Simulation summary

With r²SCAN, we obtain for Hf_Ti substitutional defect in amorphous TiB$_2$ (averaged over sites) (remark: not checked against measurements; a learned potential made the glass; sites were chosen for an easy hop of the host's atom) a solute–vacancy binding energy for an adjacent Ti vacancy (positive = attraction) of 0.17 eV, an energy barrier for hopping into an adjacent Ti vacancy of 1.75 eV and a relative activation energy for vacancy hopping vs Ti (barrier difference less binding) of -0.13 eV.

With PBEsol on r²SCAN geometries, we obtain for Nb on Ti's site in amorphous Ti47N33O20 (mean over sites) (remark: not checked against measurements; a learned potential made the glass; sites were chosen for an easy hop of the host's atom) a solute–vacancy binding energy for an adjacent Ti vacancy (positive = attraction) of -0.01 eV, an energy barrier for hopping into an adjacent Ti vacancy of 1.26 eV and a relative activation energy for vacancy hopping vs Ti (barrier difference less binding) of 0.23 eV.

Calculations on Sb on Ti's site in amorphous TiN (mean over sites) with r²SCAN (remark: not checked against measurements; a learned potential made the glass; only 1 site gave a value; sites were chosen for an easy hop of the host's atom) yield a solute–vacancy binding energy for an adjacent Ti vacancy (positive = attraction) of 0.63 eV and a relative activation energy for vacancy hopping vs Ti (barrier difference less binding) of -1.48 eV.

With PBEsol on r²SCAN geometries, we obtain for Au on Ti's site in amorphous Ti42Si8N50 (mean over sites) (remark: not checked against measurements; a learned potential made the glass; some hops don't start from their lowest state; only 1 site gave a value; sites were chosen for an easy hop of the host's atom) a solute–vacancy binding energy for an adjacent Ti vacancy (positive = attraction) of -0.73 eV.

With PBEsol on r²SCAN geometries, we obtain for W_Ti substitutional defect in amorphous Ti$_{35}$Al$_{15}$N$_{50}$ (averaged over sites) (remark: not checked against measurements; a learned potential made the glass; some hops differ from the host atom's; sites were chosen for an easy hop of the host's atom) a solute–vacancy binding energy for an adjacent Ti vacancy (positive = attraction) of 0.06 eV and a relative activation energy for vacancy hopping vs Ti (barrier difference less binding) of 0.14 eV.

With RPBE on r²SCAN geometries, we obtain for Ge_Ti substitutional defect in amorphous Ti$_{38}$B$_{25}$N$_{37}$ (averaged over sites) (remark: not checked against measurements; a learned potential made the glass; some hops don't start from their lowest state; sites were chosen for an easy hop of the host's atom) a solute–vacancy binding energy for an adjacent Ti vacancy (positive = attraction) of 0.24 eV.

Calculations on Pd_Ti substitutional defect in amorphous Ti$_{35}$Al$_{15}$N$_{50}$ (averaged over sites) with PBEsol on r²SCAN geometries (remark: not checked against measurements; a learned potential made the glass; some hops differ from the host atom's; only 1 site gave a value; sites were chosen for an easy hop of the host's atom) yield a solute–vacancy binding energy for an adjacent Ti vacancy (positive = attraction) of -0.26 eV and a relative activation energy for vacancy hopping vs Ti (barrier difference less binding) of 0.09 eV.

With PBEsol on r²SCAN geometries, we obtain for Si_Ti substitutional defect in amorphous Ti$_{47}$N$_{33}$O$_{20}$ (averaged over sites) (remark: not checked against measurements; a learned potential made the glass; only 1 site gave a value; sites were chosen for an easy hop of the host's atom) a solute–vacancy binding energy for an adjacent Ti vacancy (positive = attraction) of 0.45 eV and a relative activation energy for vacancy hopping vs Ti (barrier difference less binding) of -1.02 eV.